zincblende GaN containing compensating cation vacancies (2.08% of cation sites) and nitrogen vacancies (2.08% of nitrogen sites), stress-free, Ga47N47 cell | r2SCAN+rVV10 | cell parameter a: 4.486 Å
(001) SrTiO3/LaAlO3 perovskite SL, 2 and 2 cation planes in turn, stress-free, space group P4bm, pseudocubic axes a ≤ b | r2SCAN+rVV10 (remark: not checked against measurements) | lattice parameter along the a axis: 3.828 Å | b-axis length: 3.828 Å | c lattice parameter: 3.869 Å | volume per formula unit: 56.69 Å³ | mean angle subtended at a shared anion by adjacent octahedral cations: 172.2 degrees
zinc-blende-type Al0.75Sc0.25N alloyed with Hf, with cation-site fractions of 12.5% Hf and 4.17% compensating vacancies, stress-free, one quasi-random Al28Sc12Hf6N48 cell | r2SCAN+rVV10 (remark: not checked against measurements) | cell parameter a: 4.577 Å
8-formula-unit SrTiO3 perovskite supercell with 6 Sn substituted for Ti, one quasi-random cell, stress-free, space group P21, pseudocubic axes a ≤ b ≤ c | r2SCAN+rVV10 (remark: not checked against measurements) | lattice parameter along the a axis: 4.003 Å | b-axis length: 4.003 Å | c lattice parameter: 4.006 Å | volume per formula unit: 64.20 Å³ | mean angle subtended at a shared anion by adjacent octahedral cations: 161.6 degrees | largest deviation of α, β or γ from 90°: 0.2 degrees